{"compound": "Rh5Sc2B2Si", "space_group": "P4/mbm", "system": "Ge atom occupying a Si lattice site, 1 in every 4 substituted", "method": "r²SCAN", "electronic DOS in a window of about ±0.4 eV centered on the Fermi energy [states/eV per atom]": 0.249}
{"compound": "Cu2CaAsSb", "space_group": "P3m1", "method": "AM05", "electronic DOS in a window of about ±0.4 eV centered on the Fermi energy [states/eV per atom]": 0.477}
{"compound": "Zn2SrBa", "space_group": "R3m", "system": "neutral vacant Zn site (site 2 of 2), calculated in a cell of 28 atoms", "method": "HSEsol", "electronic DOS in a window of about ±0.4 eV centered on the Fermi energy [states/eV per atom]": 0.810}
{"compound": "AlGa3Ag4Ba2", "space_group": "C222", "system": "neutral Al-on-Ag antisite defect (site 1 of 3), calculated in a cell of 30 atoms", "method": "r²SCAN", "electronic DOS in a window of about ±0.4 eV centered on the Fermi energy [states/eV per atom]": 0.526}
{"compound": "PdPt2RhSc4", "space_group": "R-3m", "system": "neutral Pt-on-Pd antisite defect, calculated in a cell of 32 atoms", "method": "HSEsol", "electronic DOS in a window of about ±0.4 eV centered on the Fermi energy [states/eV per atom]": 0.452}
{"compound": "Cu21Si2Ge", "space_group": "Immm", "method": "r2SCAN+rVV10", "electronic DOS in a window of about ±0.4 eV centered on the Fermi energy [states/eV per atom]": 0.268, "energy relative to the composition-weighted average of Cu7Si and Cu7Ge in their Fm-3m forms [meV per atom]": -0.700}
{"compound": "ZnAgYLa", "space_group": "P4mm", "system": "neutral vacant Y site, calculated in a cell of 32 atoms", "method": "SOGGA", "electronic DOS in a window of about ±0.4 eV centered on the Fermi energy [states/eV per atom]": 0.923}
{"compound": "CuTi10Sb5", "space_group": "C2", "system": "W atom occupying a Ti lattice site (6-fold site), 1 in every 20 substituted", "method": "AM05", "electronic DOS in a window of about ±0.4 eV centered on the Fermi energy [states/eV per atom]": 0.957}
{"compound": "Al3Cu2Ba", "space_group": "P6/mmm", "system": "neutral native Al interstitial, calculated in a cell of 36 atoms", "method": "r²SCAN", "remark": "doubtful: a label or description may not fit the structure that was computed", "electronic DOS in a window of about ±0.4 eV centered on the Fermi energy [states/eV per atom]": 0.315}
{"compound": "Sc2PdAg", "space_group": "P4/mmm", "method": "PBEsol", "electronic DOS in a window of about ±0.4 eV centered on the Fermi energy [states/eV per atom]": 0.841}
{"compound": "MoNb14Ta", "space_group": "P4/mmm", "system": "neutral vacant Nb site (site 1 of 5), calculated in a cell of 32 atoms", "method": "PBEsol", "electronic DOS in a window of about ±0.4 eV centered on the Fermi energy [states/eV per atom]": 1.239}
{"compound": "InWBa2O6", "space_group": "Fm-3m", "system": "Ca atom occupying a Ba lattice site, 1 in every 8 substituted", "method": "PBEsol", "remark": "doubtful: the average over energy may be far from the value at the Fermi level itself, and can even change the other way", "electronic DOS in a window of about ±0.4 eV centered on the Fermi energy [states/eV per atom]": 0.558}